Simulation summary

tetragonal Ag5 Hf2 [No. 139]
functional: AM05
spectral reflectance at 589 nm: 61.40 %
real refractive index (589 nm): 2.545
absorption index k at 589 nm: 3.715
real refractive index (193 nm): 1.177
absorption index k at 193 nm: 1.557

orthorhombic Al1 In1 N2 [No. 29]
functional: LDA
average electron effective mass: 0.20 m_e

orthorhombic Cr1 Fe2 Mn1 Zr2 [No. 63]
functional: r²SCAN
remark: doubtful
bulk modulus K: 102 GPa

SrMgSn2Se4 [Cmmm], +1.5% biaxial strain in the (100) plane
functional: HSE06
theoretical VBM–CBM gap: 0.0 eV

orthorhombic Ag1 S2 Sb1 [No. 62]
functional: PBEsol
orientationally averaged effective hole mass (harmonic average): 1.669 m_e

Pt6GeSi2 [Cmmm]
functional: AM05
electronic density of states near the Fermi level (within about 0.4 eV): 0.273 states/eV per atom

orthorhombic Ge2 Nb1 Ru4 Si2 Zr2 [No. 71]
functional: PBEsol
formation energy from the elements: -0.7 eV atom⁻¹

tetragonal Ru1 Ta5 W4 [No. 123]
functional: LDA (VWN)
electronic density of states near the Fermi level (within about 0.2 eV): 0.502 states/eV per atom

rhombohedral Co1 Ir2 Zr4 [No. 166], +2% biaxial strain parallel to (0001), zero out-of-plane strain
functional: PBEsol+DMFT
maximum dynamically screened moment of a d shell in the paramagnetic state: 0.764 μ_B
instantaneous d-shell moment (maximum over sites): 1.584 μ_B
mass enhancement factor: 1.611

rhombohedral Cd3 Hg2 Te5 [No. 160], (112̄0)-plane biaxial strain: -1%
functional: BLYP+D3(BJ)
remark: doubtful: the gap is so narrow that the bands may be crossed or inverted
theoretical VBM–CBM gap: 0.1 eV

orthorhombic Ge1 Si1 Ti1 [No. 43], uniaxial strain ∥ [100]: +3%
functional: MACE-MPA-0 (machine-learned potential)
E(ε) − E(0): 8.560 meV/atom
uniaxial stress σ (positive in tension): 5.797 GPa

β-Mn2V2O7 [C2/m], -0.8% biaxial strain in the (001) plane
functional: PBEsol
remark: doubtful: it relaxed to a cell whose proportions differ from the given one's by over 8%
net magnetization: 0.9 μ_B/atom

orthorhombic Co6 Hf2 Sc3 Ta1 [No. 65]
functional: SevenNet-l3i5 (machine-learned potential)
remark: without LO-TO splitting
highest optical phonon frequency at Γ: 235 cm-1

BaLuTe2Cl [P4/mmm]
functional: PBEsol
average electron effective mass: 0.22 m_e

LaSeO [Cmce]
functional: r²SCAN
formation energy from the elements: -2.9 eV atom⁻¹

trigonal Be7 Cd1 S5 Se3 [No. 156]
functional: r2SCAN0
theoretical VBM–CBM gap: 3.8 eV